First-principles data

Q: What does optB88-vdW//rev-vdW-DF2 give for NH3 adsorbed on Ni(111) (remark: the same calculation in rev-vdW-DF2 missed its lab check)?
A: The Ead (negative = bound) is -0.99 eV.

Task: estimate the PBEsol (partly with r²SCAN force constants) + T-matrix and Boltzmann transport result for a Cr-on-B substitution (Cr(B)) in c-boron nitride (defect charge +1, spin moment 2 μB, concentration 1·10²⁰ cm⁻³, neglecting scattering by free electrons and holes) (remark: the same calculation in r2SCAN missed its lab check on dopants that give free carriers; the defect's scattering is probably a little low; leaves out scattering by the defect's spin or reorientation; from a small supercell, whose images affect the defect strongly).
Answer: average phonon-defect scattering rate at 3 THz due to force-constant changes only 0.24 ns⁻¹, average phonon-defect scattering rate at 4 THz due to force-constant changes only 0.82 ns⁻¹, average phonon-defect scattering rate at 6 THz due to force-constant changes only 5.6 ns⁻¹, average phonon-defect scattering rate at 8 THz due to force-constant changes only 31 ns⁻¹, average phonon-defect scattering rate at 12 THz due to force-constant changes only 220 ns⁻¹ and average phonon-defect scattering rate at 16 THz due to force-constant changes only 110 ns⁻¹

Q: What does PBE0-D3(BJ) on r²SCAN+rVV10 geometries give for the reaction Si-Si + HF → Si-F + H-Si of one molecule with one Si-Si bond in hydrogenated amorphous silicon carbide (SiC:H) with 42% H (modelled as Si40C44H60) (at one 2.21 Å bond picked as typical, with the attacked Si bonded to 1 H, 2 C and 1 Si, and the leaving Si to 3 C and 1 Si at angles of 88°, 100° and 115° to the bond) (remark: not checked against measurements; the glass is a bond-switching model)?
A: The encounter complex energy relative to the infinitely separated molecule and glass is -0.32 eV.

Task: estimate the rev-vdW-DF2 result for loss of one Cl atom from adsorbed SiClCH3 to the surface, forming SiCH3* and Cl*, on Si-terminated MoSi2(112) in the tetragonal phase (remark: not checked against measurements; the surface itself rearranges).
Answer: ΔE_rxn (species adsorbed separately) -0.30 eV

Task: estimate the r²SCAN+rVV10 result for wurtzite Al0.75Sc0.25N with Hf on 18.8% of the cation sites and compensating vacancies on 6.25% of the cation sites (stress-free, one quasi-random Al24Sc12Hf9N48 cell).
Answer: ε⊥^S (static, E ⊥ c) 10.42 and κ33 (static, fixed strain) 30.51

Q: What does RPBE//r²SCAN+rVV10 give for the etch step (*N)2SiF2 + HF(g) + NH3(g) → (*N)SiF3 + *NH + NH3(g) (HF breaking the Si-N back bond, with NH3 as the proton's relay; once the site has reacted with 1 HF) on amorphous Si3N4 with F and NH surface densities of 4.3 and 4.3 nm⁻², respectively (fourfold-coordinated Si, initially 1.58/1.58 Å from its F neighbors and 1.72/1.74 Å from its N neighbors, 1.72 Å bond dissociates, 1.16 nm² simulation cell) (remark: not checked against measurements; one patch of a glass that a learned potential made; one site of one small amorphous model; the surface is metastable, as it has a lower form)?
A: The reaction energy from separated reactants to separated products at the most favorable site found is -1.26 eV.

Task: estimate the HSE06 (partly with r²SCAN force constants) + T-matrix and Boltzmann transport result for a P-on-O substitution (P(O)) in beta-gallium oxide (C2/m) (RTA solution at 300 K, 3-coordinated O site shared by two Ga tetrahedra, net charge +1, phosphorus shifted off the lattice site, N_defect = 1×10^20 cm^-3, phonon–carrier scattering omitted) (remark: the same calculation in r2SCAN missed its lab check on dopants that give free carriers; the defect's scattering is probably a little low).
Answer: frequency below which phonons carry 50% of the heat 2.0 THz and phonon mean free path at 50% cumulative thermal conductivity 78 nm

Q: What does DD-RSH-CAM give for a Zr-on-Ga substitution (Zr(Ga)) in wurtzite gallium nitride?
A: The shortest Zr–N separation, defect charge +1 is 2.03 Å and the displacement of Zr from the lattice site in charge state +1 is 0.04 Å.